Within RPBE, Co at the Mo(001)/TiN(001) coincidence interface (area per solute 0.79 nm², supercell with 8:9 surface cells, rotation angle 45°, in-plane strains in TiN of -0.7% and -0.7%) (remark: not checked against measurements; an idealized interface, with no sites tried inside the TiN) is found to have an impurity segregation energy from substitutional solution in bulk molybdenum, energetically most favourable site (negative if bound) of -2.26 eV.

Mo(Ti) Σ3 (112)/[1-10] symmetric tilt grain boundary, bcc Mo host with Ti at the boundary (one solute per 0.73 nm² of boundary area) was studied in PBEsol (remark: the same calculation in r2SCAN missed its lab check), where its impurity segregation energy from substitutional solution in bulk molybdenum, energetically most favourable site (negative if bound) equals 0.15 eV.